DFT-PBEsol gives tetragonal Fe2MnNi2Pt [No. 99] (+2% biaxial strain in the (001) plane) (remark: doubtful) a total magnetic moment per atom of 0.00 Bohr magnetons per atom.

hybrid DFT (HSE06) gives LaMn2Si2N [Cmmm] a total magnetic moment per atom of 0.00 Bohr magnetons per atom.

DFT (LDA) gives 2H-vanadium ditelluride (on the lattice of TaTe2) a total magnetic moment per atom of 0.25 Bohr magnetons per atom.

DFT (r2SCAN) predicts that tetragonal Mn5Ta4Y [No. 123] (on the lattice of YHf4Mn5) has a total magnetic moment per atom of 0.67 Bohr magnetons per atom.

DFT (r2SCAN) gives monoclinic HfO8TaTi2 [No. 12] (+4.5% biaxial strain in the (001) plane) a total magnetic moment per atom of 0.08 Bohr magnetons per atom.

AM05 gives Ba3FeSn2O9 [P-3m1] (at 2.5 GPa) a total magnetic moment per atom of 0.27 Bohr magnetons per atom.

r2SCAN+SOC gives cubic CoO (cobalt monoxide) [No. 216] (spins parallel) a total magnetic moment per atom of 1.43 Bohr magnetons per atom.

DFT (r2SCAN) predicts that monoclinic O8RbS2V [No. 12] has a total magnetic moment per atom of 0.17 Bohr magnetons per atom.

HISS predicts that cubic AuDyPd4 [No. 216] (remark: doubtful: the cell isn't fully relaxed) has a total magnetic moment per atom of 0.95 Bohr magnetons per atom.

DFT-PBEsol gives rhombohedral C4CrW2Zr [No. 160] a total magnetic moment per atom of 0.16 Bohr magnetons per atom.

DFT (LDA) predicts that trigonal F6Mn2Pb [No. 162] (spins ferromagnetic) has a total magnetic moment per atom of 1.11 Bohr magnetons per atom.

DFT-PBEsol predicts that trigonal AgAl4Co3 [No. 156] has a total magnetic moment per atom of 0.45 Bohr magnetons per atom.

r2SCAN+rVV10+SOC gives triclinic C5H10N2NiO8 [No. 2] (at 2 GPa) a total magnetic moment per atom of 0.08 Bohr magnetons per atom.

DFT (r2SCAN) gives Cd2NiC10N4O8H14Cl4 [P-1] a total magnetic moment per atom of 0.05 Bohr magnetons per atom.

DFT (r2SCAN) predicts that tetragonal EuFSbZn [No. 129] has a total magnetic moment per atom of 1.74 Bohr magnetons per atom.

DFT-PBEsol predicts that orthorhombic BaCoO2 [No. 67] (+1.5% biaxial strain in the (010) plane) has a total magnetic moment per atom of 0.00 Bohr magnetons per atom.